crystal	case	theory	remark	result
Cl-terminated Si(100)-(2×1), one Cl per surface dimer atom	reaction Hf(NEtMe)4 → Hf(NEtMe)3* + NEtMe* (opening one of the surface's Si-Si bonds; Hf(NEtMe)4 = tetrakis(ethylmethylamido)hafnium), supercell area of 1.18 nm²	ωB97M-V//r2SCAN+rVV10	not checked against measurements	reaction energy (from the separated reactants to the adsorbed products) 0.97 eV
clean (110) surface of molybdenum	reaction [C4H10O3P]* + Mo(PhEt)2 → [C4H10O3P]Mo(PhEt)* + PhEt (Mo(PhEt)2 = bis(ethylbenzene)molybdenum) at a full inhibitor layer of butylphosphonic acid (bound by BuPO3H2 → PC4H10O3* + ½ H2; 5.9 per nm²), less one molecule per cell,, supercell area 1.54 nm², p$_{gas}$ = 10 Pa	transition-state theory on optB88-vdW//r2SCAN+rVV10	not checked against measurements; from a constrained structure, not a true saddle; its electronic state is in doubt; the reference layer relaxed to a lower form; with estimated vibrations	log10 of the rate constant of the reaction from the adsorbed state in s⁻¹ (250 °C) -36.4
amorphous SiO$_2$ with 4.1×10¹⁴ OH/cm²	reaction C10H23Si* + H2O → C10H24OSi + H* at a full inhibitor layer of (dimethylamino)dimethyl(octyl)silane (bound by SiMe2(nOct)(NMe2) + H* → SiC10H23* + C2H7N; 2.8 per nm²), supercell area 1.45 nm², p$_{gas}$ = 10 Pa	transition-state theory on HSE06-D3(BJ)//r2SCAN+rVV10	r2SCAN+rVV10 missed its lab check on layers' densities and losses; one patch of a glass that a learned potential made; the reference surface relaxed to a lower form; the slab has a lower form	log10 of the net rate per site in s⁻¹, ignoring competing reactions (150 °C) -10.9; log10 of the net rate per site in s⁻¹, ignoring competing reactions (250 °C) -8.9; log10 of the net rate per site in s⁻¹, ignoring competing reactions (350 °C) -7.6; log10 of the net rate per site in s⁻¹, ignoring competing reactions (450 °C) -6.6
clean (0001) surface of ruthenium	bis(cyclopentadienyl)dimethylhafnium adsorbed on a full inhibitor layer of butanethiol (bound by BuSH → C4H9S* + ½ H2; 5.7 per nm²), less one molecule per cell,, supercell area of 1.57 nm²	optB88-vdW//r2SCAN+rVV10	not checked against measurements	molecular adsorption energy (negative if bound) -0.89 eV
Cu2O(100) with 5.6 bridging OH per nm² (a model of copper's native oxide), carrying the product of O-H* + Ru(acac)2(CO)2 → O-Ru(acac)(CO)2* + Hacac	reaction Ru(acac)(CO)2* + H2 → RuH(CO)2* + Hacac, supercell area 1.43 nm², p$_{gas}$ = 10 Pa	transition-state theory on optB88-vdW//r2SCAN+rVV10	not checked against measurements; a lower path may exist; the precursor's own reaction is doubtful; the reference surface relaxed to a lower form; the surface rearranged as it relaxed	Arrhenius activation energy of the reaction from the adsorbed state (250 °C) 1.31 eV; log10 of the rate constant of the reaction from the adsorbed state in s⁻¹ (250 °C) 0.0; log10 of the reverse rate constant in s⁻¹ (250 °C) -0.7; log10 of the reaction probability per collision (250 °C) -11.5
amorphous HfO2 with 6.7 OH per nm²	GaCl3 adsorbed on a full inhibitor layer of (dimethylamino)trimethylsilane (bound by SiMe3(NMe2) + H* → SiC3H9* + C2H7N; 2.5 per nm²), 1.19 nm² cell	rev-vdW-DF2//r2SCAN+rVV10	not checked against measurements; one patch of a glass that a learned potential made	molecular adsorption energy (negative if bound) -1.55 eV
TiN(111) ending in a complete oxygen layer at the would-be nitrogen sites, with every third O atom bonded to H	methoxo(methyl)bis(methylcyclopentadienyl)hafnium adsorbed, supercell area 1.62 nm², p$_{gas}$ = 10 Pa	transition-state theory on rev-vdW-DF2//r2SCAN+rVV10	not checked against measurements	log10 of the equilibrium fractional coverage by the intact molecule, ignoring reactions (250 °C) -6.0
β-Si3N4(0001) with 6.0 OH and 6.0 NH per nm², carrying the product of O-H* + Mo(PhEt)2 → O-Mo(PhEt)(PhEt·H)*	reaction Mo(PhEt)(PhEt·H)* + H2 → MoH(PhEt)* + PhEt·H2, supercell area of 1.50 nm²	r2SCAN+rVV10	the reference surface relaxed to a lower form; the slab has a lower form; the surface rearranged as it relaxed	Bader charge of the reacting Mo atom at the transition state 1.53 e; Bader charge of the reacting C atom at the transition state -0.11 e